DFT results

Task: estimate the DFT (PBEsol) result for Cu atom migration along the coincidence-matched Ir(111)/TiN(111) heterointerface with N-terminated TiN (matched at 16:13 surface cells, rotated by 13.9°, TiN strained by 0.8% and 0.8%) (remark: the same calculation in r2SCAN missed its lab check; an idealized interface).
Answer: E_segr vs the solute in its ground-state site in bulk Ir (<0 = bound) -1.19 eV

Q: What does DFT (PBEsol) give for F diffusion in the Σ9 symmetric tilt grain boundary of fcc Ir with (114) boundary plane and [11̄0] tilt axis (remark: the same calculation in r2SCAN missed its lab check)?
A: The E_segr vs the solute in its ground-state site in bulk Ir (<0 = bound) is -1.58 eV.